According to GGA-PBEsol, Nb5Ag2 [I4/mmm] has a volume of 17.3 Å³ per atom.